Simulation summary

At the HSE06 level, a neutral Zr-on-Ni antisite in Zr3PtNi2Zn3 (P31m) (27-atom cell, from the pure elements) (remark: doubtful: it includes the strain energy of another functional's geometry) shows a defect formation energy of 3.1 eV.
According to PBEsol, a neutral vacant nickel site in CaPdNi2 (R-3m) (supercell size: 36 atoms, reference: pure elements) has a defect formation energy of 1.2 eV.
According to MS-PBEl, a neutral aluminum antisite on the copper site (next to 4 Al, 1 Cu and 3 Ni) in Ni3Cu3Al2 (R3m) (supercell size: 32 atoms, reference: pure elements) (remark: doubtful: it includes the strain energy of another functional's geometry) has a defect formation energy of -0.3 eV.
At the r2SCAN level, a neutral native arsenic interstitial in GaAl5As6 (P2) (supercell size: 24 atoms, reference: pure elements) shows a defect formation energy of 3.9 eV.
At the MACE-MPA-0 (machine-learned potential) level, a neutral vacant gallium site in MnIrPtGa (I-4m2) (supercell size: 32 atoms, reference: pure elements) shows a defect formation energy of 2.4 eV.
According to LDA, a neutral phosphorus antisite on the gallium site (site 2 of 3) in In3Ga3P5As (P3m1) (supercell size: 36 atoms, reference: pure elements) (remark: doubtful: it includes the strain energy of another functional's geometry) has a defect formation energy of 2.3 eV.
At the PET-MAD-S 1.6 (machine-learned potential) level, a neutral vacant tellurium site (site 6 of 6) in CdHgZnTe3 (P3m1) (supercell size: 36 atoms, reference: pure elements) shows a defect formation energy of 2.4 eV.
According to r²SCAN+D3(BJ), a neutral vacant selenium site (site 1 of 2) in a sheet of HBiSe2O6 (supercell size: 30 atoms, reference: pure elements) has a defect formation energy of 3.5 eV.
At the MACE-MPA-0 (machine-learned potential) level, a neutral vacant lanthanum site in La2Rh3Co2B4 (Fmmm) (supercell size: 33 atoms, reference: pure elements) shows a defect formation energy of 2.9 eV.
According to AM05, a neutral magnesium antisite on the calcium site in CaMg2La (Fm-3m) (supercell size: 32 atoms, reference: pure elements) (remark: doubtful: it includes the strain energy of another functional's geometry) has a defect formation energy of 0.2 eV.
At the HSE06 level, a neutral vacant iridium site in IrZnGa4 (I4/mcm) (supercell size: 24 atoms, reference: pure elements) (remark: doubtful: it includes the strain energy of another functional's geometry) shows a defect formation energy of 2.4 eV.
According to rMS-RPBEl, a neutral In vacancy (site 3 of 4) in In4Ga3As7 (P1) (28-atom cell, from the pure elements) (remark: doubtful: it includes the strain energy of another functional's geometry) has a defect formation energy of 3.0 eV.
According to PBEsol, a neutral vacant gallium site in InGa2Al2N5 (Imm2) (supercell size: 30 atoms, reference: pure elements) has a defect formation energy of 7.5 eV.
At the PET-OMat-S (machine-learned potential) level, a neutral Ni vacancy in HfNiAl5 (P4/mmm) (28-atom cell, from the pure elements) shows a defect formation energy of 2.1 eV.
According to r2SCAN, a neutral vacant germanium site (site 1 of 5) in SnGe11 (C222) (in the tin-rich limit, using a cell of 24 atoms) has a defect formation energy of 2.7 eV.
According to PBEsol, a neutral native phosphorus interstitial in Y8ZnP3Te4 (R-3m) (supercell size: 32 atoms, reference: pure elements) has a defect formation energy of -1.3 eV.
According to BEEF-vdW, neutral hydrogen at an interstitial site in MnFeAl12 (Amm2) (supercell size: 28 atoms, reference: pure elements) (remark: doubtful: it includes the strain energy of another functional's geometry) has a defect formation energy of 0.6 eV.
According to PET-OMat-S (machine-learned potential), a neutral niobium antisite on the titanium site (site 1 of 4) in HfTi4NbN6 (P4mm) (supercell size: 48 atoms, reference: pure elements) has a defect formation energy of 1.5 eV.
At the PBEsol level, a neutral vacant silicon site (next to 4 Si) in a sheet of Si2Te (in the silicon-rich limit, using a cell of 24 atoms) shows a defect formation energy of 1.9 eV.
According to r2SCAN, a neutral Hg vacancy (next to 2 S and 2 Te) in Cd2Hg2STe3 (P1) (32-atom cell, from the pure elements) has a defect formation energy of 1.9 eV.
According to PET-MAD-S 1.6+D3(BJ) (machine-learned potential), a neutral vacant selenium site (site 3 of 4) in PbCd5Se6 (R3) (supercell size: 24 atoms, reference: pure elements) has a defect formation energy of 2.7 eV.
According to r2SCAN, a neutral vacant antimony site in GaSb (R-3m) (in the gallium-rich limit, using a cell of 28 atoms) has a defect formation energy of 2.3 eV.
According to rev-vdW-DF2, a neutral Y-on-Cu antisite in Y2Ni4CuP3 (P-4m2) (40-atom cell, from the pure elements) (remark: doubtful: it includes the strain energy of another functional's geometry) has a defect formation energy of 1.2 eV.
At the PET-OMAD-S (machine-learned potential) level, a neutral copper antisite on the magnesium site (next to 1 Cu, 12 Mg and 1 Y) in Mg11YCu (C2/m) (supercell size: 52 atoms, reference: pure elements) shows a defect formation energy of 0.4 eV.
According to PBEsol, a neutral antimony antisite on the arsenic site (site 2 of 3) in GaAlAsSb (P1) (supercell size: 36 atoms, reference: pure elements) has a defect formation energy of 0.5 eV.
At the HSE06 level, a neutral native cadmium interstitial in CdSnCl6 (R-3) (supercell size: 32 atoms, reference: pure elements) (remark: doubtful: it includes the strain energy of another functional's geometry) shows a defect formation energy of -0.6 eV.
At the PBEsol level, a neutral native aluminum interstitial in La2CuAl3 (P6_3/mmc) (supercell size: 36 atoms, reference: pure elements) shows a defect formation energy of 1.6 eV.
According to SevenNet-l3i5 (machine-learned potential), a neutral Te vacancy in a sheet of GeTiTe3 (30-atom cell, from the pure elements) has a defect formation energy of 1.0 eV.
At the vdW-DF2 level, a neutral Au vacancy in Mg3AuN (Pm-3m) (40-atom cell, from the pure elements) (remark: doubtful) shows a defect formation energy of 2.2 eV.
According to r2SCAN, neutral hydrogen at an interstitial site in SrPtAl6 (P4/mmm) (supercell size: 32 atoms, reference: pure elements) has a defect formation energy of 0.6 eV.
According to PBEsol, a neutral Ag vacancy (site 1 of 2) in MgAg6Bi (P-6m2) (24-atom cell, from the pure elements) has a defect formation energy of 0.5 eV.
At the LDA level, a neutral vacant gallium site (8-fold site) in AgGa6 (P4/mmm) (in the gallium-rich limit, using a cell of 28 atoms) (remark: doubtful: it includes the strain energy of another functional's geometry) shows a defect formation energy of 0.5 eV.